## lead titanium telluride PbTiTe₃ (#160)
r2SCAN meta-GGA results
electronic density of states near the Fermi level (within about 0.2 eV): 0.488 states/eV per atom